Computed values

compound, theory, remark, result
amorphous Zr80Cu20 alloy (at.%), DFT (r2SCAN), a learned potential made the glass, volumetric mass density 6.79 g cm⁻³
amorphous Ni70Co21Si9 alloy, DFT (r2SCAN), a learned potential made the glass, mass per unit volume 8.548 g cm⁻³; average number of nearest neighbors per atom 12.089; avg. bond length 2.468 angstrom; formation energy per atom -0.012 eV per atom
a-(SiO2)0.901(B2O3)0.06(Al2O3)0.038, r2SCAN+rVV10, a learned potential made the glass, mass per unit volume 2.196 g cm⁻³; modulus of elasticity in tension 61.875 GPa; mean cation coordination number 3.897; avg. bond length 1.606 angstrom; formation energy per atom -2.935 eV per atom
amorphous Sn71Mg22Ga7 oxide, r2SCAN+rVV10, a learned potential made the glass, mass per unit volume 6.021 g cm⁻³; modulus of elasticity in tension 138.664 GPa; mean cation coordination number 5.728; avg. bond length 2.058 angstrom; formation energy per atom -1.962 eV per atom